- VRhAs in Pnma, (100) surface, 9.1 Å film: PBEsol mean nearest-neighbor separation 2.372 Å, vertical distance between the film's topmost and bottommost nuclei 7.208 Å, shortest interatomic distance d_min 2.275 Å
- MgSc2Pd3 (110) in P4/mmm, no. 123, 9.3 Å thick film: r2SCAN mean nearest-neighbor separation 2.720 Å, vertical distance between the film's topmost and bottommost nuclei 7.051 Å, shortest interatomic distance d_min 2.649 Å
- Ni2VP3 (110) in Pmc21, no. 26, 9.0 Å thick film: r2SCAN mean nearest-neighbor separation 2.232 Å, vertical distance between the film's topmost and bottommost nuclei 9.144 Å, shortest interatomic distance d_min 2.168 Å
- CaRhSi (100) in P4/nmm, no. 129, 14.3 Å thick film: r2SCAN mean nearest-neighbor separation 2.557 Å, vertical distance between the film's topmost and bottommost nuclei 13.07 Å, shortest interatomic distance d_min 2.324 Å
- BaMgGe (110) in P213, no. 198, 15.3 Å thick film: HSE06 mean nearest-neighbor separation 2.852 Å, vertical distance between the film's topmost and bottommost nuclei 14.23 Å, shortest interatomic distance d_min 2.542 Å
- WRu4Al3 (100) in I4/mmm, no. 139, 10.6 Å thick film: r2SCAN mean nearest-neighbor separation 2.560 Å, vertical distance between the film's topmost and bottommost nuclei 8.633 Å, shortest interatomic distance d_min 2.524 Å
- AgZnGaSe3 (010) in Cm, no. 8, 4.0 Å thick film: HSE06 mean nearest-neighbor separation 2.390 Å, vertical distance between the film's topmost and bottommost nuclei 2.542 Å, shortest interatomic distance d_min 2.329 Å
- InGaSSe in P3m1, no. 156, free-standing 2D crystal, 1L: HSE06+D3 mean nearest-neighbor separation 2.496 Å, geometric thickness (center to center of the outermost atoms) 4.979 Å, unit-cell parameter a 3.800 Å